First-principles data

C on O's site with added H near the interface of amorphous SiO2 on amorphous InGaZnO4 (1.2 Å into the amorphous SiO2 from interface 1) was studied in HSE06 hybrid DFT (remark: one site in one model; this method missed its lab check), where its isotropic part of the C-13 hyperfine tensor on the atom with the most spin, charge state 0 equals 49.8 MHz.
Within HSE06 hybrid DFT, a vanadium-on-silicon substitution in sinoite (Si₂N₂O) (μ_tot(q = 0) = 1 μB, μ_tot(q = -1) = 2 μB) (remark: such values missed their lab check) is found to have a spectral width of the emission at T = 0 K (e⁻ capture, initial q = 0) of 0.61 eV and a full width at half maximum of the emission band at 0 K for hole capture at charge -1 of 0.61 eV.
An O atom (bonded to 2 In and 2 Ga; 3.63 Å from the defect) at an O vacancy (charge 0; the missing O was bonded to 2 In, 1 Ga and 1 Zn; nearest metals Zn at 1.7 Å, In at 2.1 Å, In at 2.1 Å, Ga at 2.5 Å and In at 3.3 Å) in amorphous indium gallium zinc oxide with an atomic ratio of In:Ga:Zn = 1:2:1 was studied in HSE06 on r2SCAN geometries (remark: such values missed their lab check; a learned potential made the glass), where its C_Q (e²qQ/h) of ¹⁷O equals 2.35 MHz.
the aqueous reaction of OH⁻ and N(CH₃)₄⁺ with Si(OH)₂F-NHSiH₃ (a model cluster for Si3N4) that breaks the Si–N bond (associative mechanism, 3 additional explicit waters, preformed etchant complex at 1 mol/L) was studied in ωB97M-V/SMD//B3LYP-D4 (remark: this method missed its lab check; ωB97M-V's Si-N barriers are far below those from measured etch rates), where its largest free energy barrier at 25 °C measured from the reactants or any preceding minimum equals 60.6 kJ mol⁻¹ and its log10 of the per-bond transition state theory rate in s⁻¹ at 25 °C with 1 M preformed etchant complex equals 2.2.
An In atom (with a share of the trapped electrons; neighbours O at 2.15, 2.23, 2.23 and 2.38 Å; nearest metal Ga at 2.70 Å; 1.59 Å from the defect) at an O vacancy with one H 2.5 Å away (charge -1; as H on metal; the missing O was bonded to 2 In, 1 Ga and 1 Zn; the metals nearest to the vacant site are In at 1.6 Å, Ga at 1.7 Å, Zn at 2.3 Å, In at 2.6 Å and In at 3.5 Å) in amorphous indium gallium zinc oxide with an atomic ratio of In:Ga:Zn = 2:3:1 was studied in r2SCAN ΔSCF (remark: not checked against measurements; a learned potential made the glass; metals trap two of the electrons, and in HSE06 such forms are almost never as stable as charge +1; without the cell's charged background, about 0.2 eV higher per unit of positive charge), where its In 3d binding energy relative to the average for indium in the defect-free film equals -0.08 eV.
Within r2SCAN-D4//ωB97X-D3(BJ), the gas-phase dissociative electron attachment e⁻ + Hf(vinyl)(NMe2)3 → Hf(NMe2)3 + C2H3⁻ (remark: not checked against measurements) is found to have a thermochemical threshold at 0 K of 3.17 eV.
Within r2SCAN meta-GGA, an In atom (with a share of the trapped electrons; neighbours O at 2.08, 2.20, 2.23 and 2.27 Å; nearest metal In at 3.09 Å; 1.98 Å from the defect) at an O vacancy (charge 0; the missing O was bonded to 4 In; nearest metals In at 1.7 Å, In at 2.0 Å, In at 2.3 Å, In at 2.7 Å and In at 3.4 Å) in a-In₂O₃ (remark: such values missed their lab check, which had only other elements; a learned potential made the glass) is found to have a ¹¹⁵In quadrupole coupling C_Q (eQV_zz/h) of -135 MHz and an EFG asymmetry parameter η of 0.80.
Zr_Al in ordered Ga₀.₅Al₀.₅Sb (space group P-4m2, no. 115) (chemically ordered alloy) was studied in r2SCAN+rVV10 with HSE06 band edges (remark: such peaks were too low in GaN; this method missed its lab check on levels), where its E_em (radiative h⁺ capture, initial charge 0) equals 0.61 eV.
Within DD-PBE0 on HSE06 geometries, a nearest-neighbor Ca_Ga–Si_Ga pair in α-GaN (charge +1, spin 1/2, about C1 symmetry, nucleus: N with 4 Ga at 1.93 to 1.96 Å, 2.89 Å from the atom with the most spin) is found to have a ¹⁴N Fermi contact hyperfine constant of 3.51 MHz, a dipolar hyperfine coupling T of ¹⁴N (A∥ = A_iso + 2T) of 3.74 MHz, a ¹⁴N nuclear quadrupole coupling constant of 0.30 MHz and a net spin within the atom's Voronoi cell of 0.067 electrons.
Ca impurity at the coincidence-matched Cu(111)/Ta(110) (bcc) heterointerface (0.78 nm² of interface per solute atom, supercell with 14:10 surface cells, rotation angle 10.2°, in-plane strains in Ta of 3.1% and -2.7%) was studied in r2SCAN meta-GGA (remark: this method missed its lab check; an idealized interface, with no sites tried inside the Ta; the conductor would break within itself first), where its Rice-Wang change in cleavage work per impurity atom (negative when embrittling), impurity left on the Ta side of the cleaved interface equals -2.00 eV and its work of separation with solute minus that without, per area (solute on the Ta side of the fracture) equals -0.41 J m⁻².
Within harmonic transition-state theory on rev-vdW-DF2, the surface step CpAlCl2(a) → CpAlCl(a) + Cl(a) on a RuAl(110) slab terminated by both Al and Ru (remark: this method missed its lab check on barriers; an adsorbate's ring lies on the surface, and has nearly left its metal) is found to have a base-10 logarithm of the forward reaction rate constant in s⁻¹ at 200 °C of 10.2, a base-10 logarithm of the forward reaction rate constant in s⁻¹ at 300 °C of 10.7, a base-10 logarithm of the forward reaction rate constant in s⁻¹ at 400 °C of 11.0 and a log10(k_rev/s⁻¹) at 300 °C, per site at unit coverages of 12.7.
Within r2SCAN on r2SCAN+rVV10 geometries, a Hf atom (in C6H16HfN2; bonded to 2 N, and to 4 O of the surface) of the adsorbed product of the step O-H* + O-Hf(NEtMe)3* → (O)2Hf(NEtMe)2* + HNEtMe (earlier: Hf(NEtMe)4 binds at O-H and loses NEtMe as HNEtMe) on OH-terminated m-ZrO₂(-111) (4.5 bridging OH nm⁻²) (at a coverage of 0.75/nm²) (remark: the product may have lower forms) is found to have a ground-state partial charge on Hf from Bader analysis of 2.45 e, a Q_Bader of Hf (final state, incl. core-hole charge) of 2.51 e and a ΔN_Bader of the adsorbate (core-hole state minus ground state, overestimates charge transfer) of 0.51.
The etch step (*N)2(*NH)SiF + H2O(g) → (*N)(*NH)SiF(OH) + *NH (H2O breaking the Si-N back bond (to *N)) on β-Si₃N₄(0001) slab covered with 6.0 F/nm² and 6.0 NH/nm² (in-plane cell area of 1.50 nm²) was studied in HSE06-D3(BJ)//r2SCAN+rVV10 with a ωB97M-V cluster correction (remark: not checked against measurements), where its adsorption energy of the pre-reaction complex (negative if exothermic) equals -0.38 eV and its ΔE_rxn from isolated reactants to product equals 0.73 eV.
the transition state for diffusion of H into the ferromagnetic Ni(111) surface (the most weakly bound atom of an adsorbed layer of 10.5 H atoms/nm² (5 per cell), with the others left on the surface, between its most stable site up to 2.15 Å deep and that 2.15 to 4.3 Å deep) was studied in rev-vdW-DF2, where its wavenumber ν̃ of the lower of two localised H modes across the path in a static lattice equals 1647 cm^-1 and its ν_⊥(H) (higher of two modes perpendicular to the path, fixed host) equals 1681 cm^-1.
Within HSE06 hybrid DFT, Nᵢ in zinc-blende BN (μ_tot(q = 0) = 1 μB, μ_tot(q = -1) = 0 μB) is found to have a generalized coordinate change ΔQ, charge states 0/-1 of 0.63 amu^½ Å and a maximum atomic displacement between charge states 0 and -1 of 0.06 Å.
Within r2SCAN+rVV10, ZrO₂:Al (Pca2₁, 12.5% cation-site substitution, 3.12% of O sites vacant for charge balance) (epitaxial constraint: polar phase (001), biaxial strain +2%, orientation of lowest energy for this phase, 1 SQS, Zr₂₈Al₄O₆₂) (remark: not checked against measurements; the best-oriented polar phase is strongly distorted) is found to have a shortest edge length of the pseudo-cubic unit cell of 4.972 Å, a b_pc (a_pc ≤ b_pc ≤ c_pc) of 5.127 Å and a pseudocubic long-axis length of 5.348 Å.
Within PBEsol on HSE06 geometries, Fe_Si in 3C-SiC (3C, charge state -1, S = 5/2, approximately T_d symmetry) is found to have a net unpaired spin on all carbon atoms combined of 1.08 electrons, a net unpaired spin on all iron atoms combined of 3.40 electrons and a net unpaired spin on all silicon atoms combined of 0.52 electrons.
CoCp2 adsorbed on bare TiN(111), ending in Ti (coverage 1.08 per nm², intact) was studied in r2SCAN+rVV10 (remark: this method missed its lab check; partly dissociated, with a bond stretched by over 18%; may include a change of the slab's magnetic state; the slab's magnetism is unchecked; the slab's magnetism is probably much exaggerated), where its adsorbate binding energy E_b (more negative = stronger binding) equals -6.13 eV.
Within r2SCAN meta-GGA, Y migration by the vacancy mechanism in RhAl (space group Pm-3m) (on Al's site, paired with a vacancy of Al, rich limits set by the pure elements or spontaneous vacancies, ignoring other compounds) (remark: this method missed its lab check; an upper bound; diffusion in real samples may be far faster) is found to have an activation energy of diffusion with equilibrium vacancies, Rh-rich of 1.92 eV and an activation energy of diffusion with equilibrium vacancies, Al-rich of 3.70 eV.
Within DFT (PBEsol), the magnesium impurity atom on the (110) facet of Mo (space group Im-3m, no. 229) (unreconstructed vicinal (5 4 -1) surface, steps along [1-11], terrace width 11.5 Å, one Mg per 8.1 Å of step length, relative to Mg substituting for a surface-layer Mo atom at the terrace center) (remark: not checked against measurements) is found to have a substitutional site energy at a step-edge Mo position of -0.27 eV, a site energy for substitution of a top-layer Mo atom at the foot of the step of 0.96 eV, a site energy of the solute adsorbed at the step, with a bulk reservoir for the extra molybdenum atom of -0.49 eV and a terrace adatom site energy E_site (bulk reference for the extra host Mo atom) of 0.14 eV.
Within r2SCAN+rVV10, gadolinium–silicon co-doped tetragonal Hf₀.₅Zr₀.₅O₂ (P42/nmc), on 6.25% and 3.12% of cation sites respectively, with 1.56% of O sites vacant as compensation (zero external stress, random alloy modelled by one Zr₁₅Hf₁₄Gd₂SiO₆₃ SQS) is found to have a density of 8.105 g/cc and an effective infrared-active mode frequency of 236 cm^-1.
An In atom (bonded to 5 O and 1 H; to 5 O without the defect; 2.29 Å from the defect) at interstitial H (charge -1; as H on metal; nearest metals In at 1.9 Å, In at 2.3 Å, Ga at 3.0 Å, Ga at 3.1 Å and In at 3.2 Å) in amorphous oxide of In and Ga in the atomic ratio 2:1 was studied in HSE06 on r2SCAN geometries (remark: such values missed their lab check, which had only other elements; a learned potential made the glass; usually not the lowest form at this charge), where its ¹¹⁵In quadrupole coupling C_Q (eQV_zz/h) equals -357 MHz.
Within r2SCAN meta-GGA, an O atom (bonded to 1 In, 1 Ga and 1 Zn; 3.07 Å from the defect) at an O vacancy (charge +2; the missing O was bonded to 4 In; nearest metals In at 2.2 Å, In at 2.4 Å, In at 2.5 Å, In at 2.5 Å and In at 3.0 Å) in amorphous In-Ga-Zn oxide (In:Ga:Zn = 3:2:1) (remark: such values missed their lab check; a learned potential made the glass) is found to have a C_Q (e²qQ/h) of ¹⁷O of 4.07 MHz and an EFG asymmetry parameter η of 0.76.
an W-site Co substitution at the coincidence interface joining tetragonal WSi₂(110) to Si-terminated 3C-SiC(111) (solute coverage 1 atom per 0.71 nm², 4:9 coincidence cell, 0.2° rotation, SiC strained -1.7% and -2.5%) was studied in RPBE (remark: the same calculation in r2SCAN missed its lab check; an idealized interface, with no sites tried inside the SiC; includes a transfer of charge that parted faces wouldn't have), where its Rice-Wang embrittlement energy per solute atom, signed negative for embrittlers and positive for cohesion enhancers, solute ending up on the SiC fracture surface equals 1.50 eV.